Formula  Case  Method  Remark  C-H bond length in the transition state (breaking bond) [Å]  Absolute value of the transition-state imaginary frequency, frozen slab [cm⁻¹]  net QTAIM charge on the adsorbate in the transition state [e]  ΔZPE‡ (forward) [eV]
the reaction Rh(Me-amd)(CO)2* → Rh(CH3NC(CH3)NCH2)(CO)2* + H* on Rh(111) precovered with 11.4 Al per nm²  1.57 nm² cell, Me-amd: N,N'-dimethylacetamidinate  rev-vdW-DF2  the layer has a lower arrangement that the search missed; the surface itself rearranges; the search may have missed a lower arrangement of the layer  1.67  592  -3.28  -0.15
surface reaction HCN_ads → CN_ads + H_ads on single-crystal Ir(100)  -  rev-vdW-DF2  -  1.44  773  -0.66  -0.13
the reaction (CH3)2NNH2* → CH3N(CH2)NH2* + H* on Mo(110) precovered with 10.7 O per nm²  1.12 nm² cell  rev-vdW-DF2  the layer has a lower arrangement that the search missed; the barrier may be too high, as the path starts above the reactants' lowest state; the layer rearranges into a higher form than its reference, and a lower one may exist  1.42  971  -0.07  -0.16
reaction Ru(EtCp)(dmpd)* → Ru(cyclo[C(CHCH3)CHCHCHCH])(dmpd)* + H* on Ru(0001) precovered with 7.5 CO per nm²  1.59 nm² cell, dmpd: 2,4-dimethylpentadienyl  rev-vdW-DF2  -  1.51  876  0.35  -0.14